Ru (11-22)[1-100] STGB (hcp), loaded along the interface normal at 0 K with lateral lattice parameters held, 44-site bicrystal, 4.7 Å narrowest in-plane repeat, 13 Å between GBs, 450 eV cutoff, strain with respect to the clean bicrystal's length
functional: r²SCAN
remark: a rearranged structure's, as it gave way in part first, so it may depend much on the loading steps
length of the Ru–Ru bond that lengthens most under the load, at the highest stress: 3.77 Å
radius of the largest void, to the nearest nucleus, at the highest stress: 2.0 Å
largest lateral slip between neighbouring atoms at the highest stress: 0.4 Å

RuSi (Pm-3m), under a constant hydrostatic pressure of 8 GPa, in tension along [100], other stresses relaxed, stress and strain counted from the hydrostatic state
functional: r²SCAN
bond length d of the most stretched Ru–Ru pair at a tensile strain of 0%: 2.887 Å
bond length d of the most stretched Ru–Ru pair at a tensile strain of 1%: 2.916 Å
bond length d of the most stretched Ru–Ru pair at a tensile strain of 2.5%: 2.959 Å
bond length d of the most stretched Ru–Ru pair at a tensile strain of 5%: 3.031 Å
bond length d of the most stretched Ru–Ru pair at a tensile strain of 7.5%: 3.104 Å
bond length d of the most stretched Ru–Ru pair at a tensile strain of 8.8%: 3.140 Å